First-principles data

K2RbAu3Sb2 (space group R3m) | GGA-PBE (remark: doubtful: it includes the strain energy of another functional's geometry) | energy relative to the composition-weighted average of Rb3Au3Sb2 and K3Au3Sb2 in their R-3m forms 10.37 meV/atom